crystal  symmetry  system  measured  method  remark  result
hexagonal CrSi2 (chromium disilicide)  P6_422, No. 181  +2.4% [0001] uniaxial strain, lateral dimensions fixed  unstrained CrSi2 (C40, P6222): hole mass 5 m_e (density-of-states, approximate)  LDA  -  harmonic mean of the directional hole effective masses 1.059 m_0; E_strain 8.479 meV/atom; longitudinal stress in uniaxial tension (+) or compression (−) 9.722 GPa
hexagonal GaN (gallium(III) nitride)  P6_3/mmc, No. 194  -  GaN (wurtzite, P63mc): hole mass 0.8 m_e (approximate)  WC  doubtful  harmonic mean of the directional hole effective masses 1.621 m_0